Calculated properties

- sillimanite (Al2SiO5) in #62, Si on the Al site (SiAl), site 4c at 0.15 0.25 0.36: r²SCAN with HSE06 band edges number of unpaired electrons in the +1 charge state 0.00, number of unpaired electrons in the 0 charge state 1, number of unpaired electrons in the -1 charge state 0.00
- β-InSe in P63/mmc, Se vacancy: r²SCAN+rVV10 with HSE06 band edges number of unpaired electrons in the 0 charge state 0.00, number of unpaired electrons in the -1 charge state 1